SnZnO2 (tin zinc oxide) [R3m] was studied in r2SCAN+rVV10, where its mean electron mass equals 0.45 m_e. Within GFN1-xTB (tight binding), ordered Sn0.25Si0.75C [Amm2] (uniaxial strain ∥ [001]: +4.5%) is found to have a volume of 11.9 Å³/atom.